reaction MoH2(EtCp)2* → MoH(EtCp)2* + H* on Mo(110) precovered with 9.1 CO per nm², simulation cell of 1.75 nm² in the surface plane | harmonic transition-state theory on rev-vdW-DF2 (remark: this method missed its lab check on clean surfaces' barriers; may be too fast, as any rise to the separated fragments isn't counted) | log10(reaction probability per collision from the gas) at 300 °C, site blocking by the layer ignored: 0.0
the reaction Ru(C2H5)Cp(CO)2* → Ru(C2H5)Cp(CO)* + CO* on Ru(10-15) precovered with 8.9 O per nm², 1.69 nm² cell | harmonic transition-state theory on RPBE//rev-vdW-DF2 (remark: the layer has a lower arrangement that the search missed; the barrier may be too high, as the path starts above the reactants' lowest state; the layer rearranges into a higher form than its reference, and a lower one may exist; the search may have missed a lower arrangement of the layer; may be too fast, as any rise to the separated fragments isn't counted) | log10(reaction probability per collision from the gas) at 300 °C, site blocking by the layer ignored: -11.7